At the r2SCAN+rVV10 level, a wurtzite Al$_{0.67}$Sc$_{0.33}$N(0001) capacitor with Ru(0001) electrodes under short-circuit boundary conditions (8 cation planes thick, ordered alloy with zigzag chains of the rarer cation, hcp Ru strained to fit the film, abrupt single-domain model, with 1/3 N removed for each outermost cation at its top interface, polarized away from the top interface, at the interface that the polarization points toward) (remark: not checked against measurements) shows a N$_{contacts}$/A for Al(film)–Ru(electrode) of 15.7 per nm², a minimum Al(film)–Ru(electrode) interatomic distance d$_{min}$ of 2.60 Å, a mean separation of film Al and electrode Ru atoms in contact across the interface of 2.86 Å, a N$_{contacts}$/A for Sc(film)–Ru(electrode) of 14.5 per nm², a minimum Sc(film)–Ru(electrode) interatomic distance d$_{min}$ of 2.76 Å and a mean separation of film Sc and electrode Ru atoms in contact across the interface of 3.23 Å.